Calculated properties

compound & functional & remark & E$_{max}$(proposed path) − E(gas-phase reactant) [eV] \\
\hline
the reaction SiI3CH3* → SiI2CH3* + I* on Mo(110) & RPBE//rev-vdW-DF2 & it probably has a faster way to split; no saddle, as the path falls straight to the products; a reactant or product has no intact minimum; further bonds break past the saddle & -0.24 \\